Relaxed structures from a DFT study of a neutral S atom on As's site in clean GaAs(001)-β2(2×4)

They can include metastable forms and reference structures, such as a clean host or a free molecule. Learned potentials proposed many of the starting structures, and made any amorphous part.

A slab (As87Ga76H24S, net moment 1 μB), relaxed in r2SCAN+rVV10 with the first 56 atoms held:
188
Lattice="15.9741 0 0 0 15.9741 0 0 0 27.5" pbc="T T F"
H 0.833 0 6
H 3.16 0 6
H 7.154 0 6
H 8.82 0 6
H 11.147 0 6
H 15.141 0 6
H 3.16 3.994 6
H 4.827 3.994 6
H 7.154 3.994 6
H 11.147 3.994 6
H 12.814 3.994 6
H 15.141 3.994 6
H 0.833 7.987 6
H 3.16 7.987 6
H 7.154 7.987 6
H 8.82 7.987 6
H 11.147 7.987 6
H 15.141 7.987 6
H 3.16 11.981 6
H 4.827 11.981 6
H 7.154 11.981 6
H 11.147 11.981 6
H 12.814 11.981 6
H 15.141 11.981 6
As 1.997 0 6.994
As 5.99 0 6.994
As 9.984 0 6.994
As 13.977 0 6.994
As 1.997 3.994 6.994
As 5.99 3.994 6.994
As 9.984 3.994 6.994
As 13.977 3.994 6.994
As 1.997 7.987 6.994
As 5.99 7.987 6.994
As 9.984 7.987 6.994
As 13.977 7.987 6.994
As 1.997 11.981 6.994
As 5.99 11.981 6.994
As 9.984 11.981 6.994
As 13.977 11.981 6.994
Ga 1.997 1.997 8.406
Ga 5.99 1.997 8.406
Ga 9.984 1.997 8.406
Ga 13.977 1.997 8.406
Ga 1.997 5.99 8.406
Ga 5.99 5.99 8.406
Ga 9.984 5.99 8.406
Ga 13.977 5.99 8.406
Ga 1.997 9.984 8.406
Ga 5.99 9.984 8.406
Ga 9.984 9.984 8.406
Ga 13.977 9.984 8.406
Ga 1.997 13.977 8.406
Ga 5.99 13.977 8.406
Ga 9.984 13.977 8.406
Ga 13.977 13.977 8.406
As 11.99 1.943 9.833
As 0.018 2.015 9.821
As 4.01 1.951 9.828
As 8.026 2.007 9.837
As 0.018 5.97 9.81
As 4.017 6.035 9.805
As 8.018 5.965 9.817
As 11.988 6.045 9.821
As 4.008 9.947 9.825
As 12 9.945 9.819
As 0.019 10.014 9.82
As 8.014 10.016 9.826
As 8.004 13.942 9.805
As 0.019 13.951 9.809
As 4.015 14.019 9.805
As 11.999 14.023 9.808
Ga 0.097 3.999 11.228
Ga 4.042 4.008 11.172
Ga 8.083 3.998 11.234
Ga 12.062 4.001 11.157
Ga 0.054 7.989 11.22
Ga 8.036 7.984 11.216
Ga 0.1 11.99 11.246
Ga 4.038 11.998 11.189
Ga 12.039 11.99 11.182
Ga 8.04 15.94 11.226
Ga 0.052 15.96 11.227
Ga 4.088 7.978 11.275
Ga 12.105 7.997 11.29
Ga 8.1 11.995 11.26
Ga 4.089 15.953 11.284
Ga 12.099 15.955 11.297
As 2.076 4.026 12.633
As 6.062 3.988 12.595
S 10.09 4.023 12.618
As 14.033 4.01 12.596
As 2.06 7.962 12.649
As 10.051 7.951 12.628
As 2.076 12.018 12.642
As 6.052 11.982 12.588
As 10.093 12.018 12.643
As 14.04 12.007 12.589
As 10.05 15.948 12.643
As 6.078 7.99 12.672
As 14.08 7.982 12.7
As 2.059 15.938 12.655
As 14.076 15.946 12.707
As 6.081 15.96 12.683
Ga 2.1 2.012 13.99
Ga 6.061 2.017 14.043
Ga 10.03 1.999 14.01
Ga 14.06 2.034 14.025
Ga 6.055 5.962 14.028
Ga 2.102 10.005 13.997
Ga 6.07 10.02 14.045
Ga 10.03 9.999 14.005
Ga 14.051 10.045 14.032
Ga 2.008 5.976 14.12
Ga 10.123 6.007 14.139
Ga 14.067 5.951 14.085
Ga 6.072 13.932 14.058
Ga 14.039 13.921 14.121
Ga 2.004 13.958 14.145
Ga 10.131 13.959 14.163
As 0.124 2.049 15.366
As 4.067 2.043 15.434
As 8.06 2.057 15.426
As 12.014 2.061 15.352
As 4.064 5.938 15.444
As 8.062 5.904 15.427
As 0.122 10.042 15.369
As 4.073 10.043 15.437
As 12.011 10.037 15.369
As 8.062 10.055 15.436
As 4.067 13.925 15.459
As 8.069 13.909 15.466
As 12.132 5.946 15.572
As 0.013 5.957 15.595
As 0.003 13.94 15.613
As 12.122 13.95 15.633
Ga 4.061 7.994 16.738
Ga 8.097 7.989 16.709
Ga 4.059 0.002 16.76
Ga 15.801 0.125 16.826
Ga 12.281 8.107 16.807
Ga 15.815 8.112 16.815
Ga 8.115 15.962 16.768
Ga 12.213 0.143 16.858
Ga 12.192 3.879 16.982
Ga 15.899 3.877 16.979
Ga 4.123 3.989 16.95
Ga 8.023 3.981 16.968
Ga 12.146 11.844 17.031
Ga 15.891 11.856 17.001
Ga 4.132 11.981 16.975
Ga 8.053 11.983 17.012
As 1.96 0.012 18.091
As 6.08 0.014 18.071
As 1.972 8.005 18.085
As 6.085 7.987 18.051
As 10.167 7.982 18.07
As 10.144 15.93 18.144
As 14.03 0.727 18.408
As 2.085 3.981 18.386
As 10.056 3.972 18.393
As 14.048 8.673 18.413
As 2.084 11.977 18.399
As 10.052 12.012 18.449
As 14.047 3.25 18.479
As 6.067 3.984 18.49
As 14.042 11.2 18.493
As 6.08 11.991 18.511
Ga 2.668 6.131 19.43
Ga 9.478 6.12 19.426
Ga 9.484 9.856 19.417
Ga 9.441 1.833 19.457
Ga 2.682 1.852 19.464
Ga 2.694 9.85 19.459
Ga 2.642 14.124 19.472
Ga 6.076 1.781 19.747
Ga 6.081 6.199 19.702
Ga 6.097 9.773 19.717
Ga 6.127 14.209 19.744
Ga 9.945 14.146 19.875
As 4.136 6.719 21.212
As 8.024 6.722 21.213
As 4.156 9.225 21.231
As 8.041 9.227 21.213
As 4.126 14.719 21.224
As 4.127 1.252 21.252
As 8.002 1.275 21.271
As 7.996 14.75 21.284

A slab (As87Ga76H24S, net moment 1 μB), relaxed in r2SCAN+rVV10 with the first 56 atoms held:
188
Lattice="15.9741 0 0 0 15.9741 0 0 0 27.5" pbc="T T F"
H 0.833 0 6
H 3.16 0 6
H 7.154 0 6
H 8.82 0 6
H 11.147 0 6
H 15.141 0 6
H 3.16 3.994 6
H 4.827 3.994 6
H 7.154 3.994 6
H 11.147 3.994 6
H 12.814 3.994 6
H 15.141 3.994 6
H 0.833 7.987 6
H 3.16 7.987 6
H 7.154 7.987 6
H 8.82 7.987 6
H 11.147 7.987 6
H 15.141 7.987 6
H 3.16 11.981 6
H 4.827 11.981 6
H 7.154 11.981 6
H 11.147 11.981 6
H 12.814 11.981 6
H 15.141 11.981 6
As 1.997 0 6.994
As 5.99 0 6.994
As 9.984 0 6.994
As 13.977 0 6.994
As 1.997 3.994 6.994
As 5.99 3.994 6.994
As 9.984 3.994 6.994
As 13.977 3.994 6.994
As 1.997 7.987 6.994
As 5.99 7.987 6.994
As 9.984 7.987 6.994
As 13.977 7.987 6.994
As 1.997 11.981 6.994
As 5.99 11.981 6.994
As 9.984 11.981 6.994
As 13.977 11.981 6.994
Ga 1.997 1.997 8.406
Ga 5.99 1.997 8.406
Ga 9.984 1.997 8.406
Ga 13.977 1.997 8.406
Ga 1.997 5.99 8.406
Ga 5.99 5.99 8.406
Ga 9.984 5.99 8.406
Ga 13.977 5.99 8.406
Ga 1.997 9.984 8.406
Ga 5.99 9.984 8.406
Ga 9.984 9.984 8.406
Ga 13.977 9.984 8.406
Ga 1.997 13.977 8.406
Ga 5.99 13.977 8.406
Ga 9.984 13.977 8.406
Ga 13.977 13.977 8.406
As 11.989 1.943 9.834
As 0.018 2.015 9.821
As 4.01 1.951 9.828
As 8.026 2.008 9.837
As 0.018 5.969 9.809
As 4.017 6.036 9.805
As 8.019 5.965 9.817
As 11.988 6.046 9.821
As 4.007 9.948 9.825
As 12.001 9.946 9.819
As 0.019 10.012 9.82
As 8.013 10.015 9.826
As 8.004 13.943 9.805
As 0.02 13.951 9.81
As 4.015 14.019 9.805
As 11.999 14.023 9.808
Ga 0.098 3.999 11.229
Ga 4.04 4.008 11.172
Ga 8.082 3.998 11.235
Ga 12.064 4.001 11.156
Ga 0.056 7.987 11.22
Ga 8.035 7.983 11.215
Ga 0.105 11.988 11.246
Ga 4.031 11.998 11.191
Ga 12.045 11.992 11.181
Ga 8.033 15.94 11.225
Ga 0.057 15.961 11.227
Ga 4.086 7.979 11.276
Ga 12.107 7.998 11.29
Ga 8.093 11.995 11.259
Ga 4.083 15.954 11.284
Ga 12.104 15.954 11.297
As 2.077 4.023 12.634
As 6.06 3.989 12.595
S 10.09 4.025 12.62
As 14.032 4.009 12.596
As 2.06 7.96 12.649
As 10.051 7.953 12.629
As 2.075 12.018 12.649
As 6.048 11.982 12.589
As 10.092 12.018 12.636
As 14.045 12.007 12.589
As 10.049 15.95 12.638
As 6.079 7.99 12.671
As 14.08 7.981 12.7
As 2.058 15.935 12.661
As 14.08 15.946 12.707
As 6.075 15.96 12.683
Ga 2.102 2.011 13.995
Ga 6.042 2.018 14.044
Ga 10.031 1.999 14.006
Ga 14.072 2.034 14.026
Ga 6.049 5.962 14.028
Ga 2.101 10.001 14.002
Ga 6.051 10.02 14.044
Ga 10.03 10.003 14.001
Ga 14.065 10.045 14.032
Ga 2.007 5.974 14.12
Ga 10.123 6.01 14.141
Ga 14.067 5.951 14.086
Ga 6.047 13.933 14.059
Ga 14.075 13.921 14.121
Ga 10.125 13.96 14.148
Ga 1.999 13.957 14.16
As 12.017 2.064 15.349
As 0.127 2.045 15.372
As 4.062 2.026 15.447
As 8.055 2.073 15.416
As 4.063 5.933 15.445
As 8.06 5.911 15.425
As 0.124 10.047 15.376
As 4.067 10.047 15.443
As 12.013 10.032 15.362
As 8.058 10.053 15.429
As 4.058 13.918 15.477
As 8.061 13.917 15.451
As 12.129 5.949 15.579
As 0.01 5.954 15.591
As 0.011 13.941 15.641
As 12.129 13.949 15.604
Ga 8.077 0.005 16.736
Ga 4.048 7.992 16.733
Ga 8.084 7.991 16.714
Ga 12.281 0.129 16.82
Ga 12.284 8.113 16.814
Ga 15.818 8.109 16.809
Ga 4.021 15.958 16.796
Ga 15.871 0.138 16.868
Ga 4.114 3.98 16.95
Ga 12.204 3.878 16.984
Ga 15.912 3.877 16.979
Ga 8.013 3.991 16.969
Ga 15.961 11.845 17.041
Ga 12.214 11.857 16.991
Ga 4.084 11.981 17.007
Ga 8.004 11.982 16.981
As 6.072 0.015 18.071
As 10.158 0.012 18.081
As 1.963 7.984 18.079
As 6.075 7.988 18.051
As 10.158 8.004 18.075
As 1.976 15.928 18.158
As 14.044 0.726 18.408
As 2.082 3.971 18.39
As 10.053 3.983 18.391
As 14.052 8.674 18.414
As 10.055 11.981 18.394
As 14.053 3.25 18.479
As 6.067 3.985 18.49
As 14.055 11.202 18.492
As 2.089 12.009 18.453
As 6.061 11.991 18.512
Ga 2.665 6.117 19.42
Ga 9.472 6.135 19.432
Ga 2.667 9.855 19.416
Ga 2.699 1.836 19.453
Ga 9.458 1.851 19.467
Ga 9.456 9.853 19.458
Ga 9.507 14.125 19.48
Ga 6.077 1.782 19.746
Ga 6.074 6.199 19.703
Ga 6.072 9.773 19.717
Ga 6.038 14.21 19.745
Ga 2.209 14.14 19.873
As 4.129 6.719 21.204
As 8.017 6.722 21.223
As 4.122 9.224 21.202
As 8.01 9.228 21.239
As 8.028 14.718 21.239
As 4.152 1.281 21.262
As 8.027 1.252 21.263
As 4.159 14.755 21.27

A slab (As87Ga76H24S, net moment 1 μB), relaxed in r2SCAN+rVV10 with the first 56 atoms held:
188
Lattice="15.9741 0 0 0 15.9741 0 0 0 27.5" pbc="T T F"
H 0.833 0 6
H 3.16 0 6
H 7.154 0 6
H 8.82 0 6
H 11.147 0 6
H 15.141 0 6
H 3.16 3.994 6
H 4.827 3.994 6
H 7.154 3.994 6
H 11.147 3.994 6
H 12.814 3.994 6
H 15.141 3.994 6
H 0.833 7.987 6
H 3.16 7.987 6
H 7.154 7.987 6
H 8.82 7.987 6
H 11.147 7.987 6
H 15.141 7.987 6
H 3.16 11.981 6
H 4.827 11.981 6
H 7.154 11.981 6
H 11.147 11.981 6
H 12.814 11.981 6
H 15.141 11.981 6
As 1.997 0 6.994
As 5.99 0 6.994
As 9.984 0 6.994
As 13.977 0 6.994
As 1.997 3.994 6.994
As 5.99 3.994 6.994
As 9.984 3.994 6.994
As 13.977 3.994 6.994
As 1.997 7.987 6.994
As 5.99 7.987 6.994
As 9.984 7.987 6.994
As 13.977 7.987 6.994
As 1.997 11.981 6.994
As 5.99 11.981 6.994
As 9.984 11.981 6.994
As 13.977 11.981 6.994
Ga 1.997 1.997 8.406
Ga 5.99 1.997 8.406
Ga 9.984 1.997 8.406
Ga 13.977 1.997 8.406
Ga 1.997 5.99 8.406
Ga 5.99 5.99 8.406
Ga 9.984 5.99 8.406
Ga 13.977 5.99 8.406
Ga 1.997 9.984 8.406
Ga 5.99 9.984 8.406
Ga 9.984 9.984 8.406
Ga 13.977 9.984 8.406
Ga 1.997 13.977 8.406
Ga 5.99 13.977 8.406
Ga 9.984 13.977 8.406
Ga 13.977 13.977 8.406
As 12 1.948 9.819
As 0.019 2.02 9.819
As 4.007 1.954 9.828
As 8.013 2.022 9.829
As 0.011 5.956 9.819
As 4.014 6.029 9.808
As 8.006 5.957 9.809
As 12.01 6.027 9.82
As 4.006 9.945 9.829
As 12.011 9.95 9.83
As 0.011 10.02 9.829
As 8.015 10.013 9.831
As 8.004 13.947 9.807
As 0.02 13.955 9.808
As 4.015 14.02 9.807
As 11.998 14.027 9.807
Ga 0.109 3.987 11.248
Ga 4.04 4.003 11.187
Ga 12.027 3.986 11.179
Ga 0.073 7.983 11.198
Ga 8.053 7.97 11.211
Ga 0.108 12.001 11.248
Ga 4.04 11.998 11.187
Ga 12.027 12.002 11.179
Ga 0.049 15.967 11.225
Ga 8.046 15.957 11.219
Ga 8.098 4.003 11.255
Ga 4.088 7.972 11.275
Ga 12.075 7.983 11.271
Ga 8.098 11.997 11.255
Ga 4.092 15.959 11.284
Ga 12.087 15.967 11.291
As 2.08 4.02 12.647
As 6.052 3.99 12.59
As 10.088 4.019 12.647
As 14.038 4.015 12.573
S 14.073 7.966 12.649
As 2.079 12.019 12.647
As 6.052 11.982 12.59
As 10.088 12.017 12.647
As 14.038 11.998 12.573
As 2.047 7.952 12.665
As 6.085 7.982 12.681
As 10.062 7.95 12.668
As 2.059 15.939 12.654
As 10.047 15.938 12.655
As 6.084 15.97 12.683
As 14.071 15.953 12.696
Ga 2.098 2.005 14.003
Ga 6.063 2.029 14.049
Ga 10.029 2.004 14.003
Ga 14.049 2.043 14.024
Ga 6.064 5.949 14.044
Ga 2.102 10.006 13.997
Ga 6.063 10.019 14.044
Ga 10.024 10.005 13.998
Ga 14.046 10.045 14.01
Ga 6.064 13.94 14.049
Ga 14.045 5.909 14.101
Ga 2.008 5.961 14.139
Ga 10.118 5.96 14.141
Ga 14.048 13.925 14.102
Ga 2.003 13.964 14.144
Ga 10.123 13.962 14.145
As 0.107 10.003 15.348
As 0.113 2.041 15.367
As 4.067 2.045 15.445
As 12.013 2.029 15.369
As 8.06 2.056 15.444
As 4.067 10.032 15.443
As 8.059 10.045 15.443
As 12.018 9.992 15.352
As 4.065 5.933 15.459
As 8.061 5.924 15.461
As 4.065 13.922 15.461
As 8.063 13.912 15.462
As 0 5.964 15.595
As 12.121 5.973 15.602
As 0 13.935 15.609
As 12.125 13.943 15.611
Ga 8.076 0.002 16.747
Ga 8.075 7.988 16.741
Ga 4.051 0 16.759
Ga 12.287 0.118 16.845
Ga 15.811 0.12 16.833
Ga 4.051 7.987 16.754
Ga 15.81 8.105 16.84
Ga 12.287 8.105 16.854
Ga 12.208 3.863 16.977
Ga 15.891 3.865 16.984
Ga 4.112 3.984 16.973
Ga 8.021 3.985 16.984
Ga 12.211 11.842 16.968
Ga 15.89 11.842 16.974
Ga 4.112 11.975 16.972
Ga 8.022 11.977 16.984
As 1.967 0.015 18.103
As 6.066 0.002 18.087
As 10.152 0.012 18.102
As 1.968 8.002 18.102
As 6.066 7.989 18.083
As 10.149 7.999 18.101
As 14.053 0.706 18.44
As 2.074 3.983 18.406
As 10.06 3.983 18.415
As 14.053 8.694 18.445
As 2.073 11.962 18.401
As 10.063 11.963 18.41
As 14.048 3.231 18.491
As 6.064 3.983 18.511
As 14.05 11.215 18.485
As 6.064 11.972 18.511
Ga 2.68 6.129 19.441
Ga 9.431 6.127 19.436
Ga 2.677 14.116 19.446
Ga 9.422 14.113 19.431
Ga 2.705 1.855 19.468
Ga 9.43 1.852 19.478
Ga 2.702 9.844 19.466
Ga 9.432 9.842 19.474
Ga 6.064 6.197 19.735
Ga 6.062 14.186 19.742
Ga 6.066 1.775 19.758
Ga 6.065 9.765 19.752
As 4.121 6.724 21.246
As 4.13 1.239 21.276
As 7.996 1.233 21.28
As 8.003 6.723 21.252
As 4.129 9.225 21.269
As 7.997 9.224 21.272
As 4.12 14.713 21.252
As 8.002 14.709 21.258

A slab (As87Ga76H24S, net moment 1 μB), relaxed in r2SCAN+rVV10 with the first 56 atoms held:
188
Lattice="15.9741 0 0 0 15.9741 0 0 0 27.5" pbc="T T F"
H 0.833 0 6
H 3.16 0 6
H 7.154 0 6
H 8.82 0 6
H 11.147 0 6
H 15.141 0 6
H 3.16 3.994 6
H 4.827 3.994 6
H 7.154 3.994 6
H 11.147 3.994 6
H 12.814 3.994 6
H 15.141 3.994 6
H 0.833 7.987 6
H 3.16 7.987 6
H 7.154 7.987 6
H 8.82 7.987 6
H 11.147 7.987 6
H 15.141 7.987 6
H 3.16 11.981 6
H 4.827 11.981 6
H 7.154 11.981 6
H 11.147 11.981 6
H 12.814 11.981 6
H 15.141 11.981 6
As 1.997 0 6.994
As 5.99 0 6.994
As 9.984 0 6.994
As 13.977 0 6.994
As 1.997 3.994 6.994
As 5.99 3.994 6.994
As 9.984 3.994 6.994
As 13.977 3.994 6.994
As 1.997 7.987 6.994
As 5.99 7.987 6.994
As 9.984 7.987 6.994
As 13.977 7.987 6.994
As 1.997 11.981 6.994
As 5.99 11.981 6.994
As 9.984 11.981 6.994
As 13.977 11.981 6.994
Ga 1.997 1.997 8.406
Ga 5.99 1.997 8.406
Ga 9.984 1.997 8.406
Ga 13.977 1.997 8.406
Ga 1.997 5.99 8.406
Ga 5.99 5.99 8.406
Ga 9.984 5.99 8.406
Ga 13.977 5.99 8.406
Ga 1.997 9.984 8.406
Ga 5.99 9.984 8.406
Ga 9.984 9.984 8.406
Ga 13.977 9.984 8.406
Ga 1.997 13.977 8.406
Ga 5.99 13.977 8.406
Ga 9.984 13.977 8.406
Ga 13.977 13.977 8.406
As 12.016 1.945 9.836
As 0.005 2.01 9.832
As 4.006 1.95 9.828
As 8.015 2.018 9.829
As 0.005 5.971 9.821
As 4.013 6.037 9.805
As 8.007 5.963 9.805
As 12.015 6.042 9.824
As 4.007 9.948 9.825
As 12.001 9.945 9.82
As 0.019 10.013 9.82
As 8.014 10.015 9.826
As 0.02 13.948 9.809
As 8.004 13.945 9.805
As 4.015 14.019 9.805
As 12 14.022 9.808
Ga 0.126 3.996 11.226
Ga 4.033 4.008 11.171
Ga 8.106 4.006 11.239
Ga 12.011 3.998 11.161
Ga 0.064 7.993 11.225
Ga 8.043 7.977 11.209
Ga 0.106 11.987 11.249
Ga 4.037 11.998 11.19
Ga 12.038 11.991 11.182
Ga 0.064 15.951 11.232
Ga 8.041 15.951 11.218
Ga 4.096 7.979 11.275
Ga 12.079 7.997 11.292
Ga 8.097 11.996 11.256
Ga 4.093 15.953 11.284
Ga 12.082 15.953 11.298
As 6.054 3.989 12.576
S 14.045 4.012 12.576
As 2.066 7.963 12.649
As 10.043 7.964 12.649
As 2.078 12.018 12.648
As 6.051 11.982 12.589
As 10.091 12.018 12.641
As 14.043 12.005 12.588
As 2.071 4.023 12.655
As 10.102 4.025 12.655
As 6.086 7.986 12.67
As 14.073 7.964 12.682
As 2.065 15.93 12.66
As 10.044 15.932 12.655
As 6.082 15.964 12.682
As 14.075 15.962 12.691
Ga 2.116 1.999 13.999
Ga 6.057 2.027 14.039
Ga 10.021 1.999 13.993
Ga 14.064 2.027 14.043
Ga 6.064 5.953 14.024
Ga 2.106 10.004 14.003
Ga 6.057 10.017 14.042
Ga 10.025 10.008 13.999
Ga 14.059 10.038 14.037
Ga 2.021 5.985 14.125
Ga 10.114 5.988 14.125
Ga 14.058 5.967 14.107
Ga 6.053 13.935 14.056
Ga 14.071 13.926 14.124
Ga 10.123 13.954 14.147
Ga 2.005 13.954 14.161
As 4.073 2.026 15.446
As 0.129 2.067 15.358
As 8.057 2.053 15.432
As 12.014 2.056 15.35
As 4.074 5.933 15.444
As 8.061 5.929 15.44
As 0.123 10.046 15.37
As 4.072 10.046 15.442
As 12.011 10.026 15.363
As 8.056 10.053 15.435
As 4.063 13.917 15.475
As 8.061 13.914 15.457
As 0.017 5.937 15.583
As 12.119 5.944 15.584
As 0.012 13.943 15.635
As 12.13 13.948 15.608
Ga 8.067 0.001 16.747
Ga 4.051 7.992 16.732
Ga 8.071 7.994 16.724
Ga 12.312 0.128 16.827
Ga 12.303 8.109 16.817
Ga 15.811 8.11 16.802
Ga 4.027 15.958 16.791
Ga 15.865 0.143 16.857
Ga 4.118 3.98 16.949
Ga 12.21 3.871 16.988
Ga 15.914 3.874 16.998
Ga 8.01 3.99 16.956
Ga 15.959 11.844 17.038
Ga 12.218 11.853 16.988
Ga 4.086 11.98 17.006
Ga 7.999 11.981 16.984
As 6.064 0.005 18.083
As 10.169 0.017 18.072
As 1.958 7.977 18.068
As 6.065 7.996 18.063
As 10.164 7.998 18.068
As 1.974 15.938 18.141
As 14.064 0.718 18.428
As 2.086 3.971 18.389
As 10.053 3.981 18.385
As 14.06 8.678 18.422
As 2.085 12.008 18.445
As 10.058 11.979 18.39
As 14.056 3.241 18.491
As 6.068 3.984 18.491
As 14.058 11.205 18.493
As 6.056 11.989 18.519
Ga 2.657 6.118 19.423
Ga 9.472 6.132 19.427
Ga 9.458 9.848 19.45
Ga 2.654 9.852 19.409
Ga 2.695 1.834 19.453
Ga 9.459 1.85 19.461
Ga 9.515 14.128 19.47
Ga 6.07 1.781 19.746
Ga 6.066 6.198 19.703
Ga 6.057 9.776 19.728
Ga 6.022 14.205 19.755
Ga 2.192 14.145 19.862
As 4.118 6.719 21.206
As 8.013 6.718 21.216
As 4.1 9.225 21.204
As 8.008 9.225 21.232
As 8.028 14.716 21.226
As 4.141 1.279 21.264
As 8.024 1.251 21.254
As 4.137 14.753 21.272
